We ran DFT (PBEsol) on the (100) facet of K2PtH4 (I4/mmm, no. 139) (11.4 Å thick layer) and found that its electron affinity χ is 2.4 eV.

When a neutral tungsten antisite on the tellurium site (next to 3 Mo) in ordered W0.5Mo0.5SeTe (P3m1, no. 156) (24-atom simulation cell, with respect to the elemental phases) is calculated with RPBE (remark: doubtful: it includes the strain energy of another functional's geometry), the ΔEf is 4.6 eV.